DFT results

trigonal BaLuO6I (space group P312), (0001) plane strained biaxially by +1% by HSE06 hybrid DFT → lowest optical phonon frequency at Γ (imaginary shown as negative) 80.75 1/cm
cubic YZrZn4 (space group F-43m), fixed YZrAl4 cell by GGA-PBEsol → mean density of states in a window of roughly ±0.2 eV centred on E_F 1.255 states/eV per atom